Within HSE06+D3(BJ), lead(IV) sulfide in R3̄m, no. 166 (same cell size and shape as SnS₂) is found to have a calculated Eg of 0.70 eV. Ca₂Li₂BrCl₅ in P1, no. 1 was studied in DFT-r2SCAN (remark: doubtful), where its electron band mass equals 0.44 m₀.